With a collision-limit estimate on ωB97M(2)//PBE0-D3(BJ), we obtain for the gas-phase reaction SiHBr3 → SiHBr2 + Br (remark: not checked against measurements) a log10 of an upper bound on the high-pressure rate constant in s⁻¹ (200 °C) of -24.7, a log10 of an upper bound on the high-pressure rate constant in s⁻¹ (300 °C) of -17.3 and a log10 of an upper bound on the high-pressure rate constant in s⁻¹ (400 °C) of -12.2.
With a collision-limit estimate on ωB97M(2)//PBE0-D3(BJ), we obtain for the gas-phase reaction [RhCl(CO)2]2 → 2 RhCl(CO)2 (remark: not checked against measurements) a log10 of an upper bound on the high-pressure rate constant in s⁻¹ (200 °C) of -8.8, a log10 of an upper bound on the high-pressure rate constant in s⁻¹ (300 °C) of -3.7 and a log10 of an upper bound on the high-pressure rate constant in s⁻¹ (400 °C) of -0.1.
Calculations on the gas-phase reaction HfCl3(SMe) → HfCl3 + SMe with a collision-limit estimate on ωB97M-V//PBE0-D3(BJ) (remark: not checked against measurements) yield a log10 of an upper bound on the high-pressure rate constant in s⁻¹ (200 °C) of -22.4, a log10 of an upper bound on the high-pressure rate constant in s⁻¹ (300 °C) of -15.3 and a log10 of an upper bound on the high-pressure rate constant in s⁻¹ (400 °C) of -10.4.
With a collision-limit estimate on ωB97M-V//PBE0-D3(BJ), we obtain for the gas-phase reaction WF(OH)5 → WF(OH)4 + OH (remark: not checked against measurements) a log10 of an upper bound on the high-pressure rate constant in s⁻¹ (200 °C) of -18.1, a log10 of an upper bound on the high-pressure rate constant in s⁻¹ (300 °C) of -11.9 and a log10 of an upper bound on the high-pressure rate constant in s⁻¹ (400 °C) of -7.6.
With a collision-limit estimate on ωB97M-V//PBE0-D3(BJ), we obtain for the gas-phase reaction [Cu(triaz)]2 → 2 Cu(triaz) (triaz: 1,3-diisopropyltriazenido) (remark: not checked against measurements; the functionals disagree widely) a log10 of an upper bound on the high-pressure rate constant in s⁻¹ (200 °C) of -23.0, a log10 of an upper bound on the high-pressure rate constant in s⁻¹ (300 °C) of -15.2 and a log10 of an upper bound on the high-pressure rate constant in s⁻¹ (400 °C) of -9.8.
With a collision-limit estimate on r2SCAN-D4//PBE0-D3(BJ), we obtain for the gas-phase reaction Hf(OMe)3(OtBu) → Hf(OMe)2(OtBu) + OMe (remark: not checked against measurements) a log10 of an upper bound on the high-pressure rate constant in s⁻¹ (200 °C) of -30.5, a log10 of an upper bound on the high-pressure rate constant in s⁻¹ (300 °C) of -21.6 and a log10 of an upper bound on the high-pressure rate constant in s⁻¹ (400 °C) of -15.3.
With a collision-limit estimate on r2SCAN-D4//PBE0-D3(BJ), we obtain for the gas-phase reaction [PbMe2]2 → 2 PbMe2 (remark: not checked against measurements) a log10 of an upper bound on the high-pressure rate constant in s⁻¹ (200 °C) of 10.5, a log10 of an upper bound on the high-pressure rate constant in s⁻¹ (300 °C) of 11.8 and a log10 of an upper bound on the high-pressure rate constant in s⁻¹ (400 °C) of 12.7.
Calculations on the gas-phase reaction Ni(CO)3(SMe2) → Ni(CO)3 + Me2S with a collision-limit estimate on PBE0-D3(BJ) (remark: not checked against measurements) yield a log10 of an upper bound on the high-pressure rate constant in s⁻¹ (200 °C) of 9.1, a log10 of an upper bound on the high-pressure rate constant in s⁻¹ (300 °C) of 10.6 and a log10 of an upper bound on the high-pressure rate constant in s⁻¹ (400 °C) of 11.8.
With a collision-limit estimate on ωB97M-V//PBE0-D3(BJ), we obtain for the gas-phase reaction Al2Me6 → 2 AlMe3 (remark: not checked against measurements) a log10 of an upper bound on the high-pressure rate constant in s⁻¹ (200 °C) of 10.1, a log10 of an upper bound on the high-pressure rate constant in s⁻¹ (300 °C) of 11.6 and a log10 of an upper bound on the high-pressure rate constant in s⁻¹ (400 °C) of 12.6.
With a collision-limit estimate on ωB97M-V//PBE0-D3(BJ), we obtain for the gas-phase reaction Zr(CH2SiMe3)(NMe2)3 → Zr(NMe2)3 + CH2SiMe3 (remark: not checked against measurements) a log10 of an upper bound on the high-pressure rate constant in s⁻¹ (200 °C) of -15.6, a log10 of an upper bound on the high-pressure rate constant in s⁻¹ (300 °C) of -9.3 and a log10 of an upper bound on the high-pressure rate constant in s⁻¹ (400 °C) of -4.9.
With a collision-limit estimate on CCSD(T)//PBE0-D3(BJ), we obtain for the gas-phase reaction PbBr → Pb + Br (remark: not checked against measurements; spin-orbit coupling is treated only roughly) a log10 of an upper bound on the high-pressure rate constant in s⁻¹ (200 °C) of -14.5, a log10 of an upper bound on the high-pressure rate constant in s⁻¹ (300 °C) of -9.6 and a log10 of an upper bound on the high-pressure rate constant in s⁻¹ (400 °C) of -6.1.
Calculations on the gas-phase reaction WCl5(SMe2) → WCl5 + Me2S with a collision-limit estimate on ωB97M(2)//PBE0-D3(BJ) (remark: not checked against measurements; spin-orbit coupling is treated only roughly) yield a log10 of an upper bound on the high-pressure rate constant in s⁻¹ (200 °C) of 7.5, a log10 of an upper bound on the high-pressure rate constant in s⁻¹ (300 °C) of 9.4 and a log10 of an upper bound on the high-pressure rate constant in s⁻¹ (400 °C) of 10.6.
Calculations on the gas-phase reaction YCp2Br → YCp2 + Br with a collision-limit estimate on ωB97M-V//PBE0-D3(BJ) (remark: not checked against measurements) yield a log10 of an upper bound on the high-pressure rate constant in s⁻¹ (200 °C) of -34.6, a log10 of an upper bound on the high-pressure rate constant in s⁻¹ (300 °C) of -25.4 and a log10 of an upper bound on the high-pressure rate constant in s⁻¹ (400 °C) of -19.0.
Calculations on the gas-phase reaction Co(guan)2 → Co(guan) + guan (guan: N,N'-diisopropyl-2-dimethylamidoguanidinato) with a collision-limit estimate on ωB97M(2)//PBE0-D3(BJ) (remark: not checked against measurements; a ground state's spin is unsure) yield a log10 of an upper bound on the high-pressure rate constant in s⁻¹ (200 °C) of -22.9, a log10 of an upper bound on the high-pressure rate constant in s⁻¹ (300 °C) of -15.1 and a log10 of an upper bound on the high-pressure rate constant in s⁻¹ (400 °C) of -9.6.
Calculations on the gas-phase reaction [TaF5]2 → 2 TaF5 with a collision-limit estimate on CCSD(T)//PBE0-D3(BJ) (remark: not checked against measurements) yield a log10 of an upper bound on the high-pressure rate constant in s⁻¹ (200 °C) of 5.7, a log10 of an upper bound on the high-pressure rate constant in s⁻¹ (300 °C) of 7.9 and a log10 of an upper bound on the high-pressure rate constant in s⁻¹ (400 °C) of 9.5.
With a collision-limit estimate on ωB97M-V//PBE0-D3(BJ), we obtain for the gas-phase reaction YCp2(OMe) → YCp2 + OMe (remark: not checked against measurements) a log10 of an upper bound on the high-pressure rate constant in s⁻¹ (200 °C) of -35.0, a log10 of an upper bound on the high-pressure rate constant in s⁻¹ (300 °C) of -25.7 and a log10 of an upper bound on the high-pressure rate constant in s⁻¹ (400 °C) of -19.1.
With a collision-limit estimate on CCSD(T)//PBE0-D3(BJ), we obtain for the gas-phase reaction MnCp(CO)2(PF3) → MnCp(CO)2 + PF3 (remark: not checked against measurements; a ground state's spin is unsure) a log10 of an upper bound on the high-pressure rate constant in s⁻¹ (200 °C) of -4.7, a log10 of an upper bound on the high-pressure rate constant in s⁻¹ (300 °C) of -0.3 and a log10 of an upper bound on the high-pressure rate constant in s⁻¹ (400 °C) of 2.8.
Calculations on the gas-phase reaction Ga(OAc) → Ga + OAc with a collision-limit estimate on PBE0-D3(BJ) (remark: not checked against measurements) yield a log10 of an upper bound on the high-pressure rate constant in s⁻¹ (200 °C) of -31.9, a log10 of an upper bound on the high-pressure rate constant in s⁻¹ (300 °C) of -23.4 and a log10 of an upper bound on the high-pressure rate constant in s⁻¹ (400 °C) of -17.5.
With a collision-limit estimate on CCSD(T)//PBE0-D3(BJ), we obtain for the gas-phase reaction Si(CF3)(NMe2)3 → Si(NMe2)3 + CF3 (remark: not checked against measurements) a log10 of an upper bound on the high-pressure rate constant in s⁻¹ (200 °C) of -23.5, a log10 of an upper bound on the high-pressure rate constant in s⁻¹ (300 °C) of -16.0 and a log10 of an upper bound on the high-pressure rate constant in s⁻¹ (400 °C) of -10.7.
With a collision-limit estimate on CCSD(T)//PBE0-D3(BJ), we obtain for the gas-phase reaction [Y(vinyl)3]2 → 2 Y(vinyl)3 (remark: not checked against measurements) a log10 of an upper bound on the high-pressure rate constant in s⁻¹ (200 °C) of -3.5, a log10 of an upper bound on the high-pressure rate constant in s⁻¹ (300 °C) of 0.6 and a log10 of an upper bound on the high-pressure rate constant in s⁻¹ (400 °C) of 3.4.
With a collision-limit estimate on CCSD(T)//PBE0-D3(BJ), we obtain for the gas-phase reaction La(SH)3 → La(SH)2 + SH (remark: not checked against measurements) a log10 of an upper bound on the high-pressure rate constant in s⁻¹ (200 °C) of -24.4, a log10 of an upper bound on the high-pressure rate constant in s⁻¹ (300 °C) of -16.9 and a log10 of an upper bound on the high-pressure rate constant in s⁻¹ (400 °C) of -11.7.
With a collision-limit estimate on CCSD(T)//PBE0-D3(BJ), we obtain for the gas-phase reaction Ag(EtCp) → Ag + EtCp (remark: not checked against measurements) a log10 of an upper bound on the high-pressure rate constant in s⁻¹ (200 °C) of -0.1, a log10 of an upper bound on the high-pressure rate constant in s⁻¹ (300 °C) of 2.8 and a log10 of an upper bound on the high-pressure rate constant in s⁻¹ (400 °C) of 4.8.
Calculations on the gas-phase reaction IrCp(CO)(NH3) → IrCp(CO) + NH3 with a collision-limit estimate on PBE0-D3(BJ) (remark: not checked against measurements; a ground state's spin is unsure) yield a log10 of an upper bound on the high-pressure rate constant in s⁻¹ (200 °C) of 2.1, a log10 of an upper bound on the high-pressure rate constant in s⁻¹ (300 °C) of 4.9 and a log10 of an upper bound on the high-pressure rate constant in s⁻¹ (400 °C) of 6.9.
Calculations on the gas-phase reaction [Zn(SH)2]2 → 2 Zn(SH)2 with a collision-limit estimate on PBE0-D3(BJ) (remark: not checked against measurements) yield a log10 of an upper bound on the high-pressure rate constant in s⁻¹ (200 °C) of 6.9, a log10 of an upper bound on the high-pressure rate constant in s⁻¹ (300 °C) of 9.0 and a log10 of an upper bound on the high-pressure rate constant in s⁻¹ (400 °C) of 10.4.
Calculations on the gas-phase reaction InCl2(iPr-amd) → InCl2 + iPr-amd (iPr-amd: N,N'-diisopropylacetamidinato) with a collision-limit estimate on r2SCAN-D4//PBE0-D3(BJ) (remark: not checked against measurements) yield a log10 of an upper bound on the high-pressure rate constant in s⁻¹ (200 °C) of -16.1, a log10 of an upper bound on the high-pressure rate constant in s⁻¹ (300 °C) of -9.7 and a log10 of an upper bound on the high-pressure rate constant in s⁻¹ (400 °C) of -5.2.
With a collision-limit estimate on ωB97M-V//PBE0-D3(BJ), we obtain for the gas-phase reaction GaMe2(Me-amd) → GaMe(Me-amd) + Me (Me-amd: N,N'-dimethylacetamidinato) (remark: not checked against measurements) a log10 of an upper bound on the high-pressure rate constant in s⁻¹ (200 °C) of -17.5, a log10 of an upper bound on the high-pressure rate constant in s⁻¹ (300 °C) of -11.2 and a log10 of an upper bound on the high-pressure rate constant in s⁻¹ (400 °C) of -6.7.
Calculations on the gas-phase reaction MgCp(iBu) → MgCp + iBu with a collision-limit estimate on PBE0-D3(BJ) (remark: not checked against measurements) yield a log10 of an upper bound on the high-pressure rate constant in s⁻¹ (200 °C) of -7.6, a log10 of an upper bound on the high-pressure rate constant in s⁻¹ (300 °C) of -2.9 and a log10 of an upper bound on the high-pressure rate constant in s⁻¹ (400 °C) of 0.4.
Calculations on the gas-phase reaction BCl3(OMe2) → BCl3 + Me2O with a collision-limit estimate on r2SCAN-D4//PBE0-D3(BJ) (remark: not checked against measurements; at the collision or kT/h limit) yield a log10 of an upper bound on the high-pressure rate constant in s⁻¹ (200 °C) of 13.0.
Calculations on the gas-phase reaction Os(PF3)4 → Os(PF3)3 + PF3 with a collision-limit estimate on ωB97M(2)//PBE0-D3(BJ) (remark: not checked against measurements; a ground state's spin is unsure) yield a log10 of an upper bound on the high-pressure rate constant in s⁻¹ (200 °C) of -5.3, a log10 of an upper bound on the high-pressure rate constant in s⁻¹ (300 °C) of -1.0 and a log10 of an upper bound on the high-pressure rate constant in s⁻¹ (400 °C) of 2.1.
With a collision-limit estimate on CCSD(T)//PBE0-D3(BJ), we obtain for the gas-phase reaction [ZnClBr]2 → 2 ZnClBr (remark: not checked against measurements) a log10 of an upper bound on the high-pressure rate constant in s⁻¹ (200 °C) of 7.2, a log10 of an upper bound on the high-pressure rate constant in s⁻¹ (300 °C) of 9.0 and a log10 of an upper bound on the high-pressure rate constant in s⁻¹ (400 °C) of 10.2.
Calculations on the gas-phase reaction HfEt(OMe)3 → HfEt(OMe)2 + OMe with a collision-limit estimate on CCSD(T)//PBE0-D3(BJ) (remark: not checked against measurements) yield a log10 of an upper bound on the high-pressure rate constant in s⁻¹ (200 °C) of -38.6, a log10 of an upper bound on the high-pressure rate constant in s⁻¹ (300 °C) of -28.4 and a log10 of an upper bound on the high-pressure rate constant in s⁻¹ (400 °C) of -21.2.
With a collision-limit estimate on PBE0-D3(BJ), we obtain for the gas-phase reaction Cr(thd)3 → Cr(thd)2 + thd (thd: 2,2,6,6-tetramethyl-3,5-heptanedionato) (remark: not checked against measurements) a log10 of an upper bound on the high-pressure rate constant in s⁻¹ (200 °C) of -15.0, a log10 of an upper bound on the high-pressure rate constant in s⁻¹ (300 °C) of -8.4 and a log10 of an upper bound on the high-pressure rate constant in s⁻¹ (400 °C) of -3.8.